With HSE06-D3(BJ)//r2SCAN+rVV10, we obtain for the reaction AlCl3(g) + H* → AlCl2* + HCl(g) (exchange with a surface group; the molecule's Cl atom bonds to the surface group's H atom, and the rest of the molecule stays on the surface) at a surface N adatom on GaN(0001)-2×2, N adatom structure, H-covered (in-plane supercell area 1.05 nm²) (remark: not checked against measurements) a reactant adsorption energy (negative if bound) of -3.77 eV and a reaction energy from separated reactants to separated products of 0.08 eV.

Calculations on the first transition state in the aqueous cleavage of the Si-H bond of Si(OSiH3)2(SiH3)-H (a cluster model of silicon's native oxide) by OH⁻ with N(CH3)4⁺ (3 further explicit waters, etchant at 1 mol/L, its parts already together, associative path; at this point: Si-O forms and H transfer) with B3LYP-D4/C-PCM yield a Si–H_LG distance (LG: leaving group) of 1.477 Å, an unsigned wavenumber of the imaginary mode of 742 1/cm, an interatomic distance r(Si-O) for the developing bond of 2.645 Å and a forming bond–leaving group bond angle of 71 degrees.

Calculations on the reaction AlH2(EtCp)* → AlH2* + (EtCp)* on Al-terminated NiAl(100) with harmonic transition-state theory on rev-vdW-DF2 (remark: this method missed its lab check on barriers; an adsorbate's ring lies on the surface, and has nearly left its metal; the barrier may be far too high, as the top wasn't joined to the reactant; no saddle, as the path falls straight to the products) yield a decadic logarithm of the forward rate coefficient in s⁻¹ at 200 °C of 10.6, a decadic logarithm of the forward rate coefficient in s⁻¹ at 300 °C of 11.2 and a decadic logarithm of the forward rate coefficient in s⁻¹ at 400 °C of 11.7.

Calculations on an O vacancy with added H near the interface of amorphous Al2O3 on amorphous SiO2 (0.5 Å into the amorphous SiO2 from interface 1) with HISS (remark: one site in one model; a metastable level in HSE06; the defect moves or rebonds away from this site; includes a wider rearrangement of the stack; the same calculation in HSE06 missed its lab check) yield a thermodynamic charge-state transition energy (0/-1) measured from the valence band top of amorphous Al2O3 of 4.47 eV.

With HSE06 + one-dimensional multiphonon theory, we obtain for the point defect Cr_Sn in rutile O2Sn (P4_2/mnm) (μ_tot(q = +1) = 1 μB, μ_tot(q = 0) = 2 μB) (remark: the spin is unsure; other routes probably dominate; such values missed their lab check badly, and real capture can be far faster) a σp(T = 450 K) for direct multiphonon capture of a hole at a defect of charge 0 of 1.2e-18 cm², a nonradiative hole capture coefficient at 300 K, direct multiphonon emission, for a centre initially in charge state 0 of 1.3e-11 cm³/s and an activation energy of the hole capture cross section near 300 K for charge state 0 of -0.01 eV.

Calculations on the (Ti_Hf + Zr_Hf) complex in m-HfO2 (charge -2, spin 1, about C1 symmetry, nucleus: O with 3 Hf at 2.10 to 2.19 Å and 1 Ti at 2.25 Å, 2.25 Å from the atom with the most spin) with r2SCAN on HSE06 geometries yield a local spin population from Voronoi analysis of 0.039 electrons.

With rev-vdW-DF2, we obtain for an ordered monolayer of the alkyne C20H38 (R-C≡CH → RCC* + ½ H2, R = octadecyl) on clean (100) facet of TiN (3.2 molecules/nm², 2 per cell) (remark: this kind of calculation missed its lab check; such tilts were far too large) an average inclination of the tails to the substrate normal of 56.5 degrees.

Calculations on a vanadium-on-Al substitution in sapphire (Al2O3) (charge +1, spin 1/2, about C1 symmetry, nucleus: Al with 6 O at 1.85 to 1.96 Å, 3.28 Å from the atom with the most spin) with r2SCAN on HSE06 geometries (remark: the sign means little, as η is near 1) yield a quadrupole coupling constant CQ(²⁷Al) of -1.35 MHz.

With rev-vdW-DF2, we obtain for SiH4 adsorbed on Si-terminated CoSi2(111) precovered with 2.7 Me-amd per nm² (1.49 nm² cell, Me-amd: N,N'-dimethylacetamidinate) (remark: this method missed its lab check on clean surfaces; the layer rearranges into a lower form than its reference; the layer has a lower arrangement that the search missed; the clean surface's cell may differ in width) an adsorption energy penalty vs. the clean surface (positive = weaker binding) of -0.21 eV.

With ωB97X-D3(BJ), we obtain for the product complex of the gas-phase ligand exchange Sb(N(CH3)2)3 + SiH2Cl2 → Sb(N(CH3)2)2Cl + SiH2ClN(CH3)2 (spin multiplicity 1) a d(Sb–N) for the bond broken by the reaction of 2.97 Å, a Mayer bond order for the antimony–nitrogen bond that undergoes cleavage in the reaction of 0.07, a d(Si–Cl) for the bond broken by the reaction of 3.95 Å, a Mayer bond order for the silicon–chlorine bond that undergoes cleavage in the reaction of 0.00, a Sb–Cl distance (bond formed in the reaction) of 2.37 Å and a Mayer bond order of the Sb–Cl bond formed in the reaction of 0.92.

Calculations on polar orthorhombic (Pca21) ZrO2 with Ca on 3.12% of the cation sites and Nb on 6.25% of the cation sites (stress-free, one SQS (Zr29Nb2CaO64), homogeneous switching, polar layers become spacers and spacers become polar) with PBEsol (remark: not checked against measurements) yield an energy offset of the reversed-polarization state from the starting state, without dopant migration of -0.3 meV per formula unit and a Ps = ΔP/2 along the c axis of 54.6 μC cm⁻².

With PBEsol, we obtain for the band of the antisymmetric deformation of GeH3 bonded to Si (4 modes per cell) at the reacting site after the step Ge2H6(g) → GeH3* + GeH3* (at two top atoms that face each other across a trough (bare Si and bare Si)) on otherwise H-covered Si(110) (1.3 nm² cell) (remark: not checked against measurements; the product may have lower forms; rough, from few k-points) an IIR per cell (in-plane, x + y) of 220 km/mol.

With r²SCAN, we obtain for the (Sc_Hf + V_O) complex in ordered Hf0.5Zr0.5O2 (Pc) (polar orthorhombic phase, Hf and Zr in alternate (001) planes, charge +1, on the O site with 2 Hf at 2.04 to 2.13 Å and 1 Zr at 2.17 Å, atom: Hf with 6 O at 2.00 to 2.23 Å, 2.4 Å from the defect) a ground-state q_Bader(Hf) of 2.60 e and a Hf Bader charge variation ΔQ with respect to the perfect lattice of -0.06 e.

With B3LYP-D4/C-PCM, we obtain for the aqueous oxidation of the Si-Si bond of Si(OH)-Si at a corner of a ten-atom cage cut from silicon and capped with H, as on a (111) face (a cluster model of silicon) by peracetic acid with HF (+3 explicit H2O, [preassociated etchant] = 1 M, stepwise oxidation) (remark: this method missed its lab check) an increase in Gibbs energy at 25 °C across the pair of points setting the barrier in ωB97M-V of 81.1 kJ mol⁻¹.

Calculations on the reaction Fe(OCH3)2* + CH3OH(g) → Fe(OCH3)3* + H* (on O) at a top Fe atom (originally bonded to 5 O) on bare α-Fe2O3(01-12) (1.35 nm² cell) with rev-vdW-DF2//r2SCAN+rVV10 (remark: not checked against measurements) yield a reaction energy for uptake of the ligand of -1.04 eV.

Calculations on the etch step Cl2(g) → Cl (on a further Ge) + Cl (on a further Si), with the surface's Ge-Si parted (the first reaction of Cl2 near the Si-Ge dimer bond of (*GeH)(*Si)2SiH) on H-terminated Si0.5Ge0.5(100)-(2×1) with one H per dimer atom (at a site with one Si that starts bonded to H at 1.49, Si at 2.35, Si at 2.36 and Ge at 2.46 Å, 1.22 nm² cell) with rev-vdW-DF2//r2SCAN+rVV10 (remark: not checked against measurements; one random arrangement of the alloy) yield an E_ads of the reactant (negative if bound) of -0.27 eV and a ΔE (separated reactants → product) of -2.96 eV.